First-principles data

chromium–selenium neutral-atom pair in isolation, state: lowest found, ratio: interaction energy / unscreened nuclear repulsion energy | scalar-relativistic r2SCAN (remark: not checked against measurements) | screening function Φ(R = 0.6 Å): 0.0381 | screening function Φ(R = 0.7 Å): 0.0270 | screening function Φ(R = 0.8 Å): 0.0192 | screening function Φ(R = 0.9 Å): 0.0134 | screening function Φ(R = 1 Å): 0.00933 | screening function Φ(R = 1.1 Å): 0.00647
sodium–hafnium neutral-atom pair in isolation, state: lowest found, ratio: interaction energy / unscreened nuclear repulsion energy | scalar-relativistic r2SCAN (remark: not checked against measurements; lacks spin-orbit coupling, which matters here) | screening function Φ(R = 1.5 Å): 0.00170 | screening function Φ(R = 1.6 Å): 0.00125 | screening function Φ(R = 1.8 Å): 0.000701 | screening function Φ(R = 2 Å): 0.000401 | screening function Φ(R = 2.2 Å): 0.000216 | screening function Φ(R = 2.4 Å): 9.91e-05
helium–strontium neutral-atom pair in isolation, state: lowest found, ratio: interaction energy / unscreened nuclear repulsion energy | scalar-relativistic r2SCAN (remark: not checked against measurements) | screening function Φ(R = 0.07 Å): 0.583 | screening function Φ(R = 0.1 Å): 0.488 | screening function Φ(R = 0.125 Å): 0.424 | screening function Φ(R = 0.15 Å): 0.369 | screening function Φ(R = 0.2 Å): 0.284 | screening function Φ(R = 0.25 Å): 0.227
germanium–krypton neutral-atom pair in isolation, state: lowest found, ratio: interaction energy / unscreened nuclear repulsion energy | scalar-relativistic r2SCAN (remark: not checked against measurements) | screening function Φ(R = 0.25 Å): 0.176 | screening function Φ(R = 0.3 Å): 0.136 | screening function Φ(R = 0.35 Å): 0.106 | screening function Φ(R = 0.4 Å): 0.0847 | screening function Φ(R = 0.45 Å): 0.0680 | screening function Φ(R = 0.5 Å): 0.0553
an isolated pair of neutral Li and In atoms, lowest electronic state found, the interaction energy over the bare nuclei's repulsion | scalar-relativistic r2SCAN (remark: not checked against measurements) | screening function Φ(R = 0.1 Å): 0.465 | screening function Φ(R = 0.125 Å): 0.401 | screening function Φ(R = 0.15 Å): 0.350 | screening function Φ(R = 0.2 Å): 0.277 | screening function Φ(R = 0.25 Å): 0.223 | screening function Φ(R = 0.3 Å): 0.179
neutral Ir atom interacting with a second neutral Ir atom in vacuum, state: lowest found, ratio: interaction energy / unscreened nuclear repulsion energy | scalar-relativistic r2SCAN (remark: not checked against measurements; lacks spin-orbit coupling, which matters here) | screening function Φ(R = 1.8 Å): 9.31e-06 | screening function Φ(R = 2 Å): -8.03e-05 | screening function Φ(R = 2.2 Å): -0.000106
silver–mercury neutral-atom pair in isolation, state: lowest found, ratio: interaction energy / unscreened nuclear repulsion energy | scalar-relativistic r2SCAN (remark: not checked against measurements) | screening function Φ(R = 2.6 Å): -1.79e-05
an isolated pair of neutral Al and Ag atoms, lowest electronic state found, the interaction energy over the bare nuclei's repulsion | scalar-relativistic r2SCAN (remark: not checked against measurements) | screening function Φ(R = 0.5 Å): 0.0658 | screening function Φ(R = 0.6 Å): 0.0450 | screening function Φ(R = 0.7 Å): 0.0320 | screening function Φ(R = 0.8 Å): 0.0232 | screening function Φ(R = 0.9 Å): 0.0166 | screening function Φ(R = 1 Å): 0.0115
arsenic–technetium neutral-atom pair in isolation, state: lowest found, ratio: interaction energy / unscreened nuclear repulsion energy | scalar-relativistic r2SCAN (remark: not checked against measurements; r2SCAN's free Tc atom has a configuration that isn't the lowest in CCSD(T)) | screening function Φ(R = 1 Å): 0.00787 | screening function Φ(R = 1.1 Å): 0.00552 | screening function Φ(R = 1.2 Å): 0.00381 | screening function Φ(R = 1.3 Å): 0.00259 | screening function Φ(R = 1.4 Å): 0.00168 | screening function Φ(R = 1.5 Å): 0.00103
neutral Se atom interacting with a second neutral Se atom in vacuum, state: lowest found, ratio: interaction energy / unscreened nuclear repulsion energy | scalar-relativistic r2SCAN (remark: not checked against measurements) | screening function Φ(R = 1.2 Å): 0.00400 | screening function Φ(R = 1.3 Å): 0.00273 | screening function Φ(R = 1.4 Å): 0.00176 | screening function Φ(R = 1.5 Å): 0.00104 | screening function Φ(R = 1.6 Å): 0.000519 | screening function Φ(R = 1.8 Å): -0.000123
beryllium–hafnium neutral-atom pair in isolation, state: lowest found, ratio: interaction energy / unscreened nuclear repulsion energy | scalar-relativistic r2SCAN (remark: not checked against measurements; lacks spin-orbit coupling, which matters here) | screening function Φ(R = 1.3 Å): 0.00302 | screening function Φ(R = 1.4 Å): 0.00220 | screening function Φ(R = 1.5 Å): 0.00161 | screening function Φ(R = 1.6 Å): 0.00117 | screening function Φ(R = 1.8 Å): 0.000588 | screening function Φ(R = 2 Å): -0.000101
fluorine–platinum neutral-atom pair in isolation, state: lowest found, ratio: interaction energy / unscreened nuclear repulsion energy | scalar-relativistic r2SCAN (remark: not checked against measurements; lacks spin-orbit coupling, which matters here) | screening function Φ(R = 0.8 Å): 0.0147 | screening function Φ(R = 0.9 Å): 0.00987 | screening function Φ(R = 1 Å): 0.00650 | screening function Φ(R = 1.1 Å): 0.00409 | screening function Φ(R = 1.2 Å): 0.00239 | screening function Φ(R = 1.3 Å): 0.00122